DFT results

Calculations on germanium carbide (GeC) [#8] with r2SCAN (remark: doubtful: it includes the strain energy of another functional's geometry) yield a formation enthalpy of 0.7 eV/atom.
With rev-vdW-DF2, we obtain for CdSiTe2 [P-6m2] a formation enthalpy of 0.1 eV/atom.
With rev-vdW-DF2, we obtain for Zn4P3 [R-3m] a formation enthalpy of 0.1 eV/atom.
Calculations on Ti3AlN4 [#221] with PBE yield a formation enthalpy of -1.5 eV/atom.
With PET-OMAD-S (machine-learned potential), we obtain for TaSiGe2 [#115] a formation enthalpy of 0.7 eV/atom.
With PBEsol, we obtain for BaPbZr2O6 [#38] a formation enthalpy of -3.0 eV/atom.
With LDA, we obtain for TiSnS2Se2 [#156] a formation enthalpy of -0.9 eV/atom.
Calculations on CuInNCl [R3m] with PET-OMat-S (machine-learned potential) (remark: doubtful: it includes the strain energy of another functional's geometry) yield a formation enthalpy of 0.0 eV/atom.
Calculations on Ge2Y2Te5 [#164] with LDA yield a formation enthalpy of -0.8 eV/atom.
Calculations on HfZr2TaO8 [#21] with PBEsol yield a formation enthalpy of -3.3 eV/atom.
Calculations on Cs2PbSnCl6 [#123] with PET-OMat-S (machine-learned potential) yield a formation enthalpy of -1.7 eV/atom.
Calculations on Nb4ZrN5 [#166] with r2SCAN (remark: doubtful: it includes the strain energy of another functional's geometry) yield a formation enthalpy of -1.3 eV/atom.